Computed values

Within DFT-r2SCAN, HgLiNaTe2 (space group I-4m2, no. 119) is found to have a mean electron mass of 0.10 electron masses.
Cu4Mg2SiGeS6Se2 (space group Cm, no. 8) was studied in DFT-r2SCAN, where its mean electron mass equals 0.28 electron masses.
ZnCu2Ca2O2S2 (space group I4/mmm, no. 139) (-1.5% isotropic strain within the (100) plane) was studied in DFT-PBEsol, where its mean electron mass equals 0.23 electron masses.
Within rSCAN, C2H10N2OTe3W (space group P2_1/c, no. 14) is found to have a mean electron mass of 1.73 electron masses.